Calculations on rhombohedral Ba2NF (R-3m, no. 166) with r2SCAN yield a net magnetic moment μ of 0.00 μ_B/atom.
With r2SCAN, we obtain for tetragonal ThCo2Si2 (I4/mmm, no. 139) a formation energy of -0.74 eV/atom.
With r2SCAN+rVV10, we obtain for 1T-SnSeS a formation energy of -0.47 eV/atom.
Calculations on cubic ScZrRh6Be (F-43m, no. 216) with r2SCAN yield a B_0 of 206 GPa.
With r2SCAN+rVV10, we obtain for tetragonal Fe3Co5 (P-4m2, no. 115) an average volume per atom of 11.2 Å^3/atom.
Calculations on cubic RbPdCrF6 (F-43m, no. 216) with r2SCAN+U yield a net magnetic moment μ of 0.56 μ_B/atom.
Calculations on rhombohedral La2Cu2I (R-3m, no. 166) with PBE yield an average volume per atom of 28.1 Å^3/atom.
With r2SCAN+rVV10, we obtain for cubic Rb2NiI6 (Fm-3m, no. 225) a maximum local magnetic moment of 0.50 μB, a net magnetization of 0.01 T and a magnitude of the spin polarization at the Fermi level of 36 %.
Calculations on tetragonal CuTeCl (P4_122, no. 91) with HSE06 yield a calculated band-gap energy of 1.76 eV. In the lab, CuTeCl (I41/amd) shows an optical gap of 1.4 eV (single crystal, 298 K, spectral reflectance).
With r2SCAN+rVV10, we obtain for K2TlBiCl6 (P21/c) an average volume per atom of 31.0 Å^3/atom.
With HSE06+D3, we obtain for rhombohedral AlSiTe3 (R-3, no. 148) an average volume per atom of 26.7 Å^3/atom.
Calculations on hexagonal Dy3TiBi5 (P6_3/mcm, no. 193) with r2SCAN+rVV10 (remark: 4f moments left out) yield a net magnetic moment μ of 0.00 μ_B/atom.